Computed values

PtSe4Zr (C2/m, monoclinic)
functional: PBEsol0
calculated largest energy gap near the Fermi level: 1.565 eV
calculated electronic gap between occupied and empty levels: 1.565 eV

Ta2NbC3 (P-3m1)
functional: r2SCAN
V/N: 11.2 Å³/atom

Al6Co2Cu3Ni (Cm, monoclinic), Cu-site Pd (site 2 of 3), 1 out of 9
functional: HSE06
remark: doubtful
net spin magnetisation per cell: 7.546 μB
largest single-site spin moment (m_max): 1.533 μB

Al3Cu2Ir2Ni (Cmm2, orthorhombic), neutral N interstitial, 32 atoms per supercell, pure elements as reference
functional: HSE06
remark: doubtful: it includes the strain energy of another functional's geometry
E_f: 1.61 eV